galaxite (manganese aluminum oxide) by r2SCAN+U => mean atomic volume 9.9 A^3/atom
Zr₀.₅Ti₀.₅N (space group Fm-3m), random substitutional alloy by r2SCAN => mean atomic volume 10.8 A^3/atom